Simulation summary

antimony telluride in R-3m, -3% biaxial strain in the (0001) plane / DFT (LDA) (remark: doubtful) / strain-induced change in total energy 13.61 meV per atom
Na2ZnSnO4 in C222_1 / DFT-PBEsol / ρ_calc 4.075 g/cm^3 / nearest-neighbor distance averaged over all atoms 2.032 Å / lattice constant a 7.980 Å / unit-cell parameter b 8.058 Å / avg. NN distance at the Sn site (4 neighbors) 1.969 Å
HfSi2O6 in C222, at 12 GPa / SevenNet-0 (machine-learned potential) / mean atomic volume 15.4 Å³/atom
ordered Si0.5Ge0.25Sn0.25 in P-4m2, -1.2% biaxial strain in the (001) plane / PET-OMat-S (machine-learned potential) / lowest q = 0 optical phonon frequency ν_opt (minus sign if imaginary) 77.00 cm-1
CrCTe in Pmn2_1 / DFT-PBE / mean atomic volume 15.4 Å³/atom
AgAlMn2O6 in P4/mmm / DFT-PBE / ρ_calc 5.455 g/cm^3 / nearest-neighbor distance averaged over all atoms 1.994 Å / lattice constant a 3.742 Å / c-axis length 7.407 Å / avg. NN distance at the Mn site (6 neighbors) 1.889 Å
LaMnCo in Imma, +1.5% biaxial strain in the (001) plane / PET-OMat-S (machine-learned potential) / mean atomic volume 17.6 Å³/atom
HfN in Fm-3m, on the lattice of TiN / revTPSS / near-Fermi-level density of states (DOS, window half-width ≈ 0.2 eV) 0.242 states/eV per atom / mean magnitude of the group velocity on the Fermi surface 12.88 10⁵ m/s
ordered In0.8Ga0.2Sb in R3m, -0.5% uniaxial strain along [11-20] / DFT-PBE / lattice constant a 4.636 Å / c-axis length 56.83 Å / ρ_calc 5.376 g/cm^3 / nearest-neighbor distance averaged over all atoms 2.814 Å / distance from gallium to the closest atom in its first coordination shell 2.702 Å / longest Ga–X distance (X = first-shell neighbor) 2.793 Å
Ti2CN in R-3m / SevenNet-l3i5 (machine-learned potential) (remark: without LO-TO splitting) / ω_max(Γ) 652 cm-1
rock-salt europium monoxide, +1% uniaxial strain along [111], other dimensions held / DFT-PBE / mean magnitude of the group velocity on the Fermi surface 1.345 10⁵ m/s / maximum spin magnetic moment on a single atom 6.576 μ_B / strain-induced change in total energy 0.559 meV per atom / axial stress under uniaxial loading (tensile positive) 1.705 GPa; vs measured: unstrained EuO (rock salt, Fm-3m): ordered moment = 6.9 μB (for Eu)
ordered Zr0.25Ti0.75Si in Pmmm / DFT-PBEsol / near-Fermi-level density of states (DOS, window half-width ≈ 0.2 eV) 0.580 states/eV per atom